{"compound": "Al(CH3)I2 adsorbed on the Mo(111) surface", "method": "rev-vdW-DF2", "shortest Al-Mo distance (adsorbate Al, surface Mo) [angstrom]": 2.66, "shortest C-Mo distance (adsorbate C, surface Mo) [angstrom]": 2.27, "shortest I-Mo distance (adsorbate I, surface Mo) [angstrom]": 2.73, "Al–C bond distance in the adsorbate [angstrom]": 2.19, "d_max(C-H) within the adsorbate [angstrom]": 1.11, "d_max(Al-I) within the adsorbate [angstrom]": 2.98}